Computed values

We ran PBEsol ΔSCF on r2SCAN geometries on the Ti-C pair (Ti_Hf–C_O) in ordered Hf0.5Zr0.5O2 [Pc] (polar orthorhombic phase, Hf and Zr in alternate (001) planes, charge +2, on the O site with 2 Hf at 2.04 to 2.13 Å and 1 Zr at 2.17 Å, atom: O with 1 C at 1.46 Å, 1 Ti at 2.03 Å, 1 Zr at 2.35 Å and 1 Hf at 2.64 Å, 1.5 Å from the defect) (remark: such values missed their lab check) and found that its core-level O 1s binding-energy shift (relative to the same site in the perfect crystal) is 1.72 eV and its core-level O 1s binding-energy shift (relative to the mean over O's sites in the perfect crystal) is 1.49 eV.
We ran r2SCAN+rVV10 on a shorted capacitor of polar (Pca21) Hf0.5Zr0.5O2 (001) between Ti-ended TiN(111) electrodes (8 cation planes thick, ordered alloy, rock-salt TiN strained to fit the film, abrupt single-domain model, polarization counted from cubic fluorite, polarized from bottom to top, with one added H atom between cation planes 2 and 3 from the bottom, one per 79 Å², neutral cell, planes counted from the interface that the polarization points away from) (remark: not checked against measurements; the defect may be spread over several sites; the film became distorted at an interface) and found that its out-of-plane polar cation-anion offset in cation plane 2 is 0.45 Å, its out-of-plane polar cation-anion offset in cation plane 3 is 0.37 Å, its out-of-plane polar cation-anion offset in cation plane 4 is 0.29 Å, its out-of-plane polar cation-anion offset in cation plane 5 is 0.28 Å, its out-of-plane polar cation-anion offset in cation plane 6 is 0.28 Å and its out-of-plane polar cation-anion offset in cation plane 7 is 0.19 Å.
When the band of the Hf-O stretch of OH bonded to two Hf (the lower in wavenumber of 2 such; one mode per cell) at the reacting site before the step O-H* + O-HfCl3* → (O)2HfCl2* + HCl (earlier: HfCl4 binds at O-H and loses Cl as HCl) on OH-covered monoclinic HfO2(-111) (2.3 terminal OH nm⁻², 2.3 bridging OH nm⁻²) (simulation cell of 1.3 nm²) is calculated with DFT (PBEsol) (remark: such values missed their lab check in r2SCAN+rVV10; less sure, as it couples to atoms that were held), the harmonic wavenumber is 425 cm-1.
We ran DD-PBE0 on a single N-for-O substitution in an amorphous oxide with cation composition In:Ga:Zn = 2:1:3 (substitutional on O, original coordination Ga 1.86 Å / Zn 1.95 Å / Ga 1.95 Å) (remark: a learned potential made the glass; not checked against measurements, and a related check on crystals missed; a single hole may be bound too weakly; one site in one model) and found that its effective correlation energy U is -1.05 eV.
When a near-interface V_Ga for Si3N4 on polar-face Al0.25Ga0.75N (3.2 Å deep in Al0.25Ga0.75N, measured from interface 1 (metal-polar (0001) face of Al0.25Ga0.75N against Si3N4), 4 N neighbours) is calculated with hybrid DFT (HSE06) (remark: one site in one model; a broken-symmetry spin state; this method missed its lab check), the effective correlation energy U (charge 0) is 0.68 eV.
We ran PBEsol on rescaled r2SCAN geometries on the V_Pt–B complex in PtAl2 [Fm-3m] (B coordination: 8 Al, incl. E_f(V_Pt) vs. elemental Pt, B source: B2H6, H2 released) (remark: not checked against measurements) and found that its solution energy (without zero-point energy) is 2.63 eV and its solution energy (with zero-point energy from r2SCAN) is 2.27 eV.
We ran HSE06 on r2SCAN geometries on an In atom (bonded to 4 O; to 5 O without the defect; 2.21 Å from the defect) at an O vacancy (charge +2; the missing O was bonded to 1 In, 1 Ga and 1 Zn; nearest metals Ga at 2.1 Å, Zn at 2.1 Å, In at 2.2 Å, Ga at 3.1 Å and Ga at 3.3 Å) in amorphous mixed oxide of indium, gallium and zinc in the atomic proportions 3:2:1 (remark: such values missed their lab check, which had only other elements; a learned potential made the glass; the sign means little, as η is near 1) and found that its quadrupole coupling C_Q of ¹¹⁵In is 193 MHz.
When the reaction O(surface) + H2S(g) → S(surface) + H2O(g) on initially bare α-Al2O3(1-102), after replacing 4.1 O per nm² by S (cell area 1.22 nm²) is calculated with r2SCAN+rVV10 (remark: not checked against measurements), the mean reaction energy (from zero up to this coverage) is 0.71 eV and the mean reaction energy (from 1.6 per nm² up to this coverage) is 0.75 eV.
When AsH3/In0.5Ga0.5As(110), clean surface (0.69 intact molecules per nm²) is calculated with RPBE-D3//r2SCAN+rVV10 (remark: the same calculation in r2SCAN+rVV10 missed its lab check; the alloy is an ordered stand-in), the adsorption energy (negative if bound) is -0.48 eV.
When an O atom (bonded to 3 In at 2.08 to 2.10 Å) (the lower in coupling of 2 such) in a-In-Zn-O (cation ratio In:Zn = 5:1) (quenched structure 3, no defects) is calculated with r2SCAN with semicore states (remark: such values missed their lab check; a learned potential made the glass; the sign means little, as η is near 1), the quadrupole coupling C_Q of ¹⁷O is -5.21 MHz.
We ran DFT (r2SCAN) on the Fe-Ca pair (Fe_Ga–Ca_Ga) in beta-Ga2O3 [C2/m] (lowest-energy configuration for each charge state) (remark: not checked against measurements) and found that its transition level above valence band (0/-1) is 1.11 eV, its pressure coefficient of the transition level's height above the valence band (0/-1) is 22 meV/GPa and its pressure coefficient of the transition level's depth below the conduction band (0/-1) is 23 meV/GPa.
When the Hf-C pair (Hf_Si–C_Si) in beta-Si3N4 (charge +1, spin 1/2, about C1 symmetry, nucleus: Si with 4 N at 1.70 to 1.77 Å, 3.28 Å from the atom with the most spin) is calculated with hybrid DFT (HSE06) (remark: the isotropic part lacks core polarization), the principal ²⁹Si hyperfine value (smallest in size) is 3.36 MHz, the principal ²⁹Si hyperfine value (middle in size) is 5.36 MHz and the principal ²⁹Si hyperfine value (largest in size) is 5.50 MHz.
When a-La2O3/a-HfO2 interface with a nearby oxygen vacancy (mixed Hf/La coordination (3 Hf, 1 La), 1.2 Å inside a-HfO2 from interface 2) is calculated with hybrid DFT (HSE06) (remark: one site in one model; this method missed its lab check), the isotropic Hf-177 hyperfine coupling of the atom with the most spin (charge state +1) is 67.5 MHz.
We ran harmonic transition-state theory on optB88-vdW//rev-vdW-DF2 on the reaction Rh(CH2CHCH2)3* → Rh(CH2CHCH2)2* + CH2CHCH2* on Rh(211) precovered with 2.2 CH2CHCH2 per nm² (1.78 nm² cell) (remark: the same calculation in rev-vdW-DF2 missed its lab check on clean surfaces' barriers; no saddle, as the path falls straight to the products; may be too fast, as any rise to the separated fragments isn't counted) and found that its log10 of the forward rate constant in s⁻¹ (200 °C) is 12.3, its log10 of the forward rate constant in s⁻¹ (300 °C) is 12.4, its log10 of the forward rate constant in s⁻¹ (400 °C) is 12.4 and its log10 of the reaction probability per collision from the gas (300 °C, if the layer doesn't block it) is 0.0.
We ran r2SCAN+rVV10 on a top Hf atom (originally bonded to 6 F) carrying 4 I (the surface has 4 F fewer) on amorphous HfOF2 (cell area 1.39 nm²) (remark: a state may be metastable; one site of one small amorphous model) and found that its Bader charge of the Hf atom is 2.39 e, its total Bader charge of the ligands is -2.12 e, its outward displacement of the Hf atom is 0.78 Å, its length of the Hf atom's shortest bond to the surface is 1.95 Å and its number of the Hf atom's remaining bonds to the surface is 2.
We ran RPBE on interstitial N next to a vacancy of Si in Pt2Si [I4/mmm] (in a hole beside the vacant site) (remark: not checked against measurements) and found that its formation energy relative to that of off-center N on Si's site is -0.58 eV, its formation energy relative to that of N's most stable site (extreme Pt-rich limit, where a native defect costs no energy) is 0.00 eV, its formation energy relative to that of N's most stable site (extreme Si-rich limit, where a native defect costs no energy) is 3.95 eV and its formation energy relative to that of N's most stable site (chemical potentials midway between their two extremes) is 1.87 eV.